At the DFT-r2SCAN level, Sc3RhPt3 (R-3) shows a CIELAB lightness of 76, a colour parameter a* of 2, a CIELAB b* of 6 and a CIELAB chroma of 6.
At the r2SCAN+rVV10 level, Sc6Bi5Sb (C2/m) shows a CIELAB lightness of 74, a colour parameter a* of 1, a CIELAB b* of -1 and a CIELAB chroma of 1.
At the DFT-r2SCAN level, Y2Ni4RhSi3 (P-4m2) shows a CIELAB lightness of 79, a colour parameter a* of -1, a CIELAB b* of 7 and a CIELAB chroma of 7.
According to DFT-r2SCAN, YHf2Ga4 (I4/mmm) has a CIELAB lightness of 74, a colour parameter a* of -2, a CIELAB b* of -3 and a CIELAB chroma of 4.
According to DFT-r2SCAN, CaSc4Rh5 (P4/mmm) has a CIELAB lightness of 76, a colour parameter a* of 1, a CIELAB b* of 26 and a CIELAB chroma of 26.
According to DFT-r2SCAN, Y8CO4N3 (R-3m) has a CIELAB lightness of 47, a colour parameter a* of 54, a CIELAB b* of 12 and a CIELAB chroma of 55.
At the DFT-r2SCAN level, CaIn2Ga4 (Cmcm) shows a CIELAB lightness of 86, a colour parameter a* of -1, a CIELAB b* of 0.00 and a CIELAB chroma of 1.
At the DFT-r2SCAN level, ScZrGa3 (Cmcm) shows a CIELAB lightness of 75, a colour parameter a* of 0.00, a CIELAB b* of 0.00 and a CIELAB chroma of 0.00.
At the DFT-r2SCAN level, Zr6Ni16Ga7 (Fm-3m) shows a CIELAB lightness of 81, a colour parameter a* of 2, a CIELAB b* of 4 and a CIELAB chroma of 4.
At the DFT-r2SCAN level, ScPt2Ga (I4/mmm) shows a CIELAB lightness of 82, a colour parameter a* of -2, a CIELAB b* of 5 and a CIELAB chroma of 5.
At the DFT-r2SCAN level, Sr3Ga4Sn2 (C2/m) shows a CIELAB lightness of 75, a colour parameter a* of -2, a CIELAB b* of 5 and a CIELAB chroma of 5.
At the DFT-r2SCAN level, PtAg4Au (C2/m) shows a CIELAB lightness of 81, a colour parameter a* of 2, a CIELAB b* of 5 and a CIELAB chroma of 5.
At the DFT-r2SCAN level, MgCoRh2C (P4/mmm) shows a CIELAB lightness of 80, a colour parameter a* of 3, a CIELAB b* of 3 and a CIELAB chroma of 4.
According to DFT-r2SCAN, Mg2ZnSi2 (P-1) has a CIELAB lightness of 80, a colour parameter a* of 0.00, a CIELAB b* of -6 and a CIELAB chroma of 6.
According to DFT-r2SCAN, Ta3Ru2Pt (Pmma) has a CIELAB lightness of 79, a colour parameter a* of 1, a CIELAB b* of 2 and a CIELAB chroma of 2.
According to DFT-r2SCAN, Mg3RuRh2Ga3 (P-62m) has a CIELAB lightness of 79, a colour parameter a* of 1, a CIELAB b* of 0.00 and a CIELAB chroma of 1.
At the DFT-r2SCAN level, NbVAs (Pnma) shows a CIELAB lightness of 79, a colour parameter a* of 3, a CIELAB b* of 2 and a CIELAB chroma of 3.
According to r2SCAN+rVV10, Y6As2TeSe3 (C2/m) has a CIELAB lightness of 43, a colour parameter a* of 11, a CIELAB b* of -14 and a CIELAB chroma of 18.
At the DFT-r2SCAN level, NbAuAl (I4mm) shows a CIELAB lightness of 77, a colour parameter a* of 5, a CIELAB b* of -4 and a CIELAB chroma of 6.
According to DFT-r2SCAN, YMg3Ni2 (C2/m) has a CIELAB lightness of 81, a colour parameter a* of 2, a CIELAB b* of 3 and a CIELAB chroma of 3.
According to DFT-r2SCAN, Y3MgRh2 (Ibam) has a CIELAB lightness of 77, a colour parameter a* of 4, a CIELAB b* of 7 and a CIELAB chroma of 8.
According to DFT-r2SCAN, CuSb (P63/mmc) has a CIELAB lightness of 91, a colour parameter a* of 0.00, a CIELAB b* of 5 and a CIELAB chroma of 5.
At the DFT-r2SCAN level, YPd5As (P4/mmm) shows a CIELAB lightness of 82, a colour parameter a* of -3, a CIELAB b* of 10 and a CIELAB chroma of 11.
At the DFT-r2SCAN level, Nb3CP (Cmcm) shows a CIELAB lightness of 78, a colour parameter a* of 0.00, a CIELAB b* of 1 and a CIELAB chroma of 1.